Calculations on the (110) surface of Ba2BiInS5 (Cmc21) with r2SCAN+rVV10 yield an E_surf of 0.7 J m-2.